Computed values

r²SCAN run on ordered AlAs0.4P0.6 (space group R3m, #160) finished: lowest optical phonon at the zone centre (negative if imaginary) = 64.31 cm⁻¹
HSE run on Ta4Al (space group I4/m, #87) finished: volume = 17.9 Å³/atom
GGA-PBEsol run on MgPb2ZnSe4 (space group P-42m) finished: mean electron mass = 0.28 m_e
HSE run on CaSnS2 (space group P4/mmm, #123), (001)-plane biaxial strain: -1.5% finished: energy relative to the unstrained cell = 5.554 meV/atom, mean in-plane stress, positive in tension = -2.496 GPa
PET-MAD-S 1.6 (machine-learned potential) run on GaAlO2 (space group R-3m) finished: lowest optical phonon at the zone centre (negative if imaginary) = 146.3 cm⁻¹
r2SCANh run on K2Na2TiTe4 (space group C222, #21) finished: calculated band gap = 2.19 eV
r2SCAN+D3(BJ) run on BiGa3Se6 (space group Pm, #6) finished: energy of formation = -0.54 eV/atom
rev-vdW-DF2 run on Ti3Te5Se (space group R3, #146) finished: density of states within about 0.2 eV of the Fermi level = 0.530 states/eV per atom
GGA-PBEsol run on rock-salt HfN (space group Fm-3m, #225), +0.8% [111] uniaxial strain finished: phonon-limited resistivity at 300 K = 11.2 μΩ cm; vs measured: unstrained HfN (fcc, Fm-3m): resistivity 33 μΩ cm
GGA-PBEsol run on BaTl2Se4 (space group Cccm, #66) finished: transverse speed of sound in a polycrystal = 1.405 km/s, elastic Debye temperature = 148.2 K
GGA-PBEsol run on Cu2NiZrO4 (space group P2/m) finished: net moment = 0.25 μB/atom
AM05 run on In2Al2PSb3 (space group R3m, #160) finished: density of states within about 0.2 eV of the Fermi level = 0.049 states/eV per atom